Computed values

Li2AgAsS4 in I-42m by GGA-PBEsol -> elastic modulus C13 33.74 GPa, elastic modulus C33 45.05 GPa, elastic modulus C44 14.87 GPa, Poisson's ratio (Hill) 0.351, polycrystalline longitudinal sound velocity 4.238 km/s, shear sound speed (polycrystalline) 2.033 km/s
PbVAsO6 in No. 149 by HSE -> elastic modulus C13 60.38 GPa, elastic modulus C33 130.6 GPa, elastic modulus C44 39.30 GPa, Poisson's ratio (Hill) 0.325, polycrystalline longitudinal sound velocity 5.392 km/s, shear sound speed (polycrystalline) 2.748 km/s
KCuC2 in P4/mmm by GGA-PBEsol -> elastic modulus C13 1.19 GPa, elastic modulus C33 359.7 GPa, elastic modulus C44 2.11 GPa, Poisson's ratio (Hill) 0.289
Hf3Ni in No. 123 by HSE -> elastic modulus C13 94.80 GPa, elastic modulus C33 148.7 GPa, elastic modulus C44 50.14 GPa, Poisson's ratio (Hill) 0.318, polycrystalline longitudinal sound velocity 3.793 km/s, shear sound speed (polycrystalline) 1.960 km/s